First-principles data

Within SevenNet-l3i5 (machine-learned potential), a (100)-oriented RuPS surface [P21/c] (10.7 Å film) is found to have a specific surface energy of 0.78 J/m². a (100)-oriented In3P2As surface [Pmn21] (10.5 Å film) was studied in rVV10 (remark: doubtful: it includes the strain energy of another functional's geometry), where its specific surface energy equals 0.71 J/m². Within DFT (LDA), a (100)-oriented Mg2ZnS2Se surface [Cmc21] (17.9 Å film) (remark: doubtful: it includes the strain energy of another functional's geometry) is found to have a specific surface energy of 0.65 J/m². a (110)-oriented Ba3Rh surface [Cmcm] (12.2 Å film) was studied in SevenNet-l3i5 (machine-learned potential), where its specific surface energy equals 0.25 J/m². a (100)-oriented Pd4Ag3Ga surface [I4/mmm] (6.2 Å film) was studied in DFT-PBEsol, where its specific surface energy equals 1.41 J/m². a (100)-oriented Zn2ZrGe2 surface [Cmcm] (7.6 Å film) was studied in DFT-HSE06 (remark: doubtful: it includes the strain energy of another functional's geometry), where its specific surface energy equals 1.32 J/m². a (010)-oriented Cs2BaCd2Te4 surface [C2/m] (4.7 Å film) was studied in PET-OMat-S (machine-learned potential), where its specific surface energy equals 0.18 J/m². Within r2SCAN+rVV10, the (11-20) surface of RuIrNi2Al4 [R-3m] (10.4 Å film) (remark: doubtful: it includes the strain energy of another functional's geometry) is found to have a specific surface energy of 2.08 J/m².